We ran HSE06 on a complex of a Ga-on-As antisite and O at the As position in gallium(III) arsenide (GaAs) (charge 0, spin 1/2, about C1 symmetry, nucleus: Ga with 1 Ga at 2.37 Å and 3 As at 2.46 to 2.48 Å, 2.37 Å from the atom with the most spin) (remark: rough, as it's sensitive to the k-mesh; the isotropic part lacks core polarization) and found that its gallium-69 contact hyperfine constant is -65.0 MHz and its ⁶⁹Ga anisotropic hyperfine parameter b (A∥ = a + 2b) is -1.04 MHz.
When SiHI2 adsorbed on Ni-terminated δ-Ni2Si(100) (axes b < a < c) precovered with 15.3 Si per nm² (cell cross-section 1.05 nm^2) is calculated with RPBE//rev-vdW-DF2 (remark: the same calculation in rev-vdW-DF2 missed its lab check on clean surfaces), the formation energy (gas-phase references: HI, SiH4, H2) is -1.41 eV.
We ran HISS on Sc on Hf's site next to interstitial Cu in monoclinic HfO2 (space group P21/c) (net spin 0 μB at charge +2 and 1 μB at charge +1) (remark: this method missed its lab check) and found that its (2+/+) CTL above the VBM is 1.17 eV and its (2+/+) CTL below the CBM is 5.41 eV.
We ran transition-state theory on PBEsol with r2SCAN+rVV10's prefactor on a single chromium adatom at a close-packed step of Al(100) (remark: the same calculation in r2SCAN+rVV10 missed its lab check on barriers; the prefactor is assumed, and may be tenfold off) and found that its Γex per path for step descent at 25 °C is 1.5e+09 s⁻¹, its Γex per path for step descent at 100 °C is 7.6e+09 s⁻¹, its Γex per path for step descent at 250 °C is 4.7e+10 s⁻¹ and its Γex per path for step descent at 400 °C is 1.3e+11 s⁻¹.
When one impact of a neutral 50 eV Ar atom on (101) surface of α-cristobalite (SiO2) with 4.9 F nm⁻² (normal incidence, impact parameter 0.67 Å to F (0.9 Å above the top) and 1.21 Å to Si (0.6 Å below the top), slab at 0 K) is calculated with r2SCAN molecular dynamics (remark: one trajectory, not a mean), the kinetic energy of the remaining atoms at the end of the simulation (340 fs) is 11.85 eV, the final ΔE_pot (t = 340 fs) is 17.19 eV and the energy extracted by the damping forces emulating the rest of the solid over the whole 340 fs run is 19.07 eV.
When a neutral Bi atom on P's site in clean InP(110) (1.47 nm² cell) is calculated with HSE06-D3(BJ)//r2SCAN+rVV10 (remark: r2SCAN+rVV10 missed its lab check), the E(top layer) − E(layer 6) is -1.01 eV, the total-energy difference E_2nd layer − E_6th layer is -0.11 eV, the segregation energy from the 6th to the 3rd atomic layer, negative if favorable is -0.16 eV and the segregation energy from the sixth to the fourth atomic layer, negative if favourable is -0.03 eV.
When a Zn atom (bonded to 4 O at 1.88 to 2.40 Å) in amorphous Ga-Zn oxide (Ga:Zn = 1:2) (defect-free, quenched sample 4) is calculated with LAK on r2SCAN geometries (remark: such values missed their lab check; a learned potential made the glass), the ⁶⁷Zn C_Q is 48.2 MHz.
When cubic cobalt monoaluminide (CoAl) (space group #221) (shear plane (123), shear direction [-1-11], remaining stresses zero) is calculated with r2SCAN, the strain along the plane normal under 21% shear is 3.9 %, the strain along the plane normal under 24.5% shear is 4.5 %, the strain along the plane normal under 28% shear is 5.1 %, the strain along the plane normal under 31.5% shear is 5.5 % and the strain along the plane normal under 35% shear is 5.6 %.
We ran HISS + transition-state theory with a kT/h prefactor on an O-vacancy defect near the SiO2/Si(001) interface, structure 3 (0.1 Å into the amorphous SiO2 from interface 1, total charge 0, reaction: Si-Si + H2O → Si-OH + H-Si) (remark: one path at one site in one model; not checked against measurements) and found that its lg(kf/s⁻¹), ZPE-corrected, at 125 °C is -9.2, its lg(kf/s⁻¹), ZPE-corrected, at 400 °C is 0.1, its decadic logarithm of the ZPVE-corrected rate constant of the reverse reaction in s⁻¹ at 125 °C is -20.6 and its decadic logarithm of the ZPVE-corrected rate constant of the reverse reaction in s⁻¹ at 400 °C is -6.7.
When Cd at the Ge position in rutile germanium oxide (charge -1, spin 1/2, about D2h symmetry, nucleus: Ge with 6 O at 1.79 to 1.93 Å, 3.48 Å from the atom with the most spin, mean of 4 alike) is calculated with HSE06, the ⁷³Ge NQCC (eQV_zz/h) is 41.4 MHz, the asymmetry of the EFG tensor is 0.30 and the atomic spin population (Voronoi partitioning) is 0.000 electrons.
When Ga on Zn's site next to Zn on Ga's site in InGaZnO4 (space group P2/m) (with its cations ordered, net spin 1 μB at charge +1 and 0 μB at charge 0, in a metastable form at charge 0) is calculated with HSE06 + one-dimensional multiphonon theory (remark: from an extrapolated curve; such values missed their lab check badly, and real capture can be far faster), the hole trapping cross-section at 300 K, direct multiphonon mechanism, trap charge 0 before capture is 5.4e-16 cm², the hole trapping cross-section at 150 K, direct multiphonon mechanism, trap charge 0 before capture is 4.4e-16 cm², the hole trapping cross-section at 450 K, direct multiphonon mechanism, trap charge 0 before capture is 6.2e-16 cm², the Cp (300 K, direct multiphonon capture, defect charge q = 0 before capture) is 4.4e-09 cm³/s and the local Arrhenius activation energy of the cross-section for capturing a hole at charge 0, near 300 K is 0.01 eV.
When Ge_i in amorphous Ru72B28 (optimized from starting points in the largest free-volume pockets, avg. over sites) is calculated with RPBE on r2SCAN geometries (remark: the same calculation in r2SCAN missed its lab check; a learned potential made the glass; some hops end in hardly any well; single hops understate the barrier to diffusion), the minimum single-hop barrier is 1.69 eV.
When Ru(acac)2(CO)2* ⟶ Ru(CH3C(O)CHC(CH2)O)(acac)(CO)2* + H* over Ru(0001) at a precoverage of 7.5 O nm⁻² (1.59 nm² cell, acac: acetylacetonate) is calculated with RPBE//rev-vdW-DF2 (remark: the reactant is unbound in this method, so this means little), the activation barrier relative to the adsorbed reactant is 0.21 eV.
When a surface O atom (bonded to 5 La; 3.3 Å below the adsorbate-free surface's top heavy atom) beside the adsorbed product of the step O-H* + AlMe3 → O-AlMe2* + CH4 on hydroxylated hexagonal La2O3(0001) (10.0 OH/nm²) (adsorbate coverage of 0.83 per nm²) is calculated with r2SCAN ΔSCF on r2SCAN+rVV10 geometries (remark: its lab check passed, but had no case like this; one of several forms of this termination; the surface is metastable, as it has a lower form; the substrate's O line converged slowly; the product may have lower forms), the O 1s CLS in the initial-state approximation, relative to the substrate peak is -0.31 eV.
When the reaction Ni(EtCp)2* → Ni(EtCp)* + (EtCp)* on Al/Ni-terminated NiAl(110) precovered with 12.2 Al per nm² (cell cross-section 1.64 nm^2) is calculated with rev-vdW-DF2 (remark: this method missed its lab check on clean surfaces' barriers; DFT didn't follow the whole path), the activation barrier relative to the adsorbed reactant is 0.84 eV and the transition-state energy referenced to the vapor-phase reactant is -0.76 eV.
When an O atom (bonded to 2 In and 2 Ga; 3.95 Å from the defect) at interstitial H (charge +1; as a hydroxyl; nearest metals In at 2.5 Å, In at 2.7 Å, In at 2.7 Å, In at 2.8 Å and In at 2.9 Å) in amorphous In-Ga mixed oxide with a molar In-to-Ga ratio of 2:1 is calculated with r2SCAN (remark: such values missed their lab check; a learned potential made the glass), the electric quadrupole coupling constant C_Q of the O-17 nucleus is 2.78 MHz and the asymmetry ηQ of the quadrupole coupling tensor is 0.71.